Calculated properties

r²SCAN predicts that As replacing O (site 3 of 4) in barium titanium oxide Ba4Ti3O10 (Fmm2) (1-in-20 replacement) has a unit-cell parameter a of 5.872 angstrom, a b-axis length of 29.18 angstrom, a length of lattice vector c of 5.898 angstrom, an average distance from the dopant site to its nearest neighbor of 2.373 angstrom and a per-atom volume change ΔV/V0 of 6.053 %. r²SCAN gives Al replacing Zn in Mg-Zn compound Mg5Zn (R32) (1-in-8 replacement) a unit-cell parameter a of 5.348 angstrom, a length of lattice vector c of 15.15 angstrom, an avg. dopant–NN distance (12 neighbors) of 3.102 angstrom and a per-atom volume change ΔV/V0 of 0.321 %. r²SCAN+rVV10 predicts that Ta replacing Hf in hafnium tritelluride (P2_1/m) (1-in-8 replacement) has a unit-cell parameter a of 5.884 angstrom, a b-axis length of 3.885 angstrom, a length of lattice vector c of 10.18 angstrom, an avg. dopant–NN distance (8 neighbors) of 2.935 angstrom and a per-atom volume change ΔV/V0 of -0.648 %. r²SCAN gives Cu replacing Au in CsCl-type cesium auride (1-in-16 replacement) a unit-cell parameter a of 4.280 angstrom, an avg. dopant–NN distance (8 neighbors) of 3.723 angstrom and a per-atom volume change ΔV/V0 of 0.068 %. r²SCAN predicts that Sc5Ag4Si (P4/mmm) has a unit-cell parameter a of 3.414 angstrom, a length of lattice vector c of 16.75 angstrom, a ρ of 5.820 g/cm3, an average nearest-neighbour interatomic distance of 2.925 angstrom and a mean interatomic distance between silicon and its 8 nearest neighbouring atoms of 2.864 angstrom. r²SCAN gives Y replacing Lu in barium lutetium tungsten oxide Ba2LuWO6 (Fm-3m) (1-in-4 replacement) a unit-cell parameter a of 8.344 angstrom, an avg. dopant–NN distance (6 neighbors) of 2.222 angstrom and a per-atom volume change ΔV/V0 of 0.694 %. r²SCAN predicts that Pb3Sn3S4Se2 (P3m1) has a unit-cell parameter a of 4.207 angstrom and a length of lattice vector c of 20.91 angstrom. r²SCAN predicts that Fe5B2Si (I4/mcm) has a unit-cell parameter a of 5.544 angstrom and a length of lattice vector c of 10.26 angstrom. In experiments on it, a = 5.54, c = 10.32 Å (Cr5B3 type).